## TiNbRuAl2 (I4mm), (110) surface, 6.5 Å film
LDA results
work function Φ: 4.15 eV

## YS, (001) film, about 11 Å thick, with La for the outermost Y
PBEsol results
work function Φ: 2.11 eV

## ZrSnS2Se2, 2D slab
revPBE results
remark: doubtful
work function Φ: 5.74 eV

## SbVSe4 (P2/m), sheet, 1 layer
PBE+D3(BJ) results
work function Φ: 5.34 eV

## Mg2Zn(001) slab (C2/c), thickness t = 7.5 Å
PBE results
work function Φ: 3.86 eV

## Au5CuSn6(10-10) slab (P-3m1), thickness t = 3.7 Å
PBEsol results
work function Φ: 4.40 eV

## K2Au3 (Immm), (100) surface, 9.7 Å film
PBEsol results
remark: doubtful
work function Φ: 2.93 eV

## ordered Hf0.5Zr0.5N(001) slab (I4_1/amd), thickness t = 4.5 Å
PBE results
work function Φ: 2.75 eV

## NbSe2, As substituting for Se in a sheet, under -0.75% of biaxial strain in its plane, 12.5% As
PBEsol results
remark: doubtful
work function Φ: 5.49 eV

## Li2ZnSi3(11-20) slab (P3m1), thickness t = 6.1 Å
optB86b-vdW results
work function Φ: 4.51 eV

## TiSi, (010) film, about 9 Å thick, with Al for the outermost Si
LDA results
work function Φ: 4.30 eV

## β-MnB(001) slab, thickness t = 6.2 Å
PBE results
work function Φ: 4.74 eV

## Co2NiSi6 (I4/mmm), (100) surface, 7.5 Å film
PBEsol results
work function Φ: 5.08 eV

## ordered AlP0.5As0.5(11-20) slab (R-3m), thickness t = 16.4 Å
RPBE results
work function Φ: 4.46 eV

## WSiC2(11-20) slab (R3m), thickness t = 4.7 Å
PBE results
work function Φ: 4.60 eV

## PtTe (R-3m), sheet, 3 layers
r2SCAN+D3(BJ) results
work function Φ: 4.70 eV